Computed values

CaLu2CF4 in R-3m by r²SCAN -> calculated minimum direct band gap 2.14 eV
HgO8ThV2 in I-4m2 by HSE -> calculated minimum direct band gap 4.19 eV
CoNaNiO4 in P2/m by HSE -> calculated minimum direct band gap 1.90 eV
O6PbSiTe in P312 by HSE -> calculated minimum direct band gap 4.00 eV
BaO4SnSr in I4mm by HSE -> calculated minimum direct band gap 4.87 eV
Cs3O4Sb in P2_1/m by HSE -> calculated minimum direct band gap 4.55 eV
InS3Si in C2/m by HSE06+D3 -> calculated minimum direct band gap 2.92 eV, D_calc 3.84 g/cm3, ΔE vs. competing phases -1 meV atom⁻¹
Br2O7Si4 in C2 by HSE -> calculated minimum direct band gap 6.55 eV
O2RbTl in R-3m by r²SCAN -> calculated minimum direct band gap 1.42 eV
LuNaO2 in P6_3/mmc by HSE -> calculated minimum direct band gap 5.30 eV
O11Se2V2 in C2/c by r²SCAN -> calculated minimum direct band gap 2.46 eV
GeS2Sn in P2/m by HSE -> calculated minimum direct band gap 1.42 eV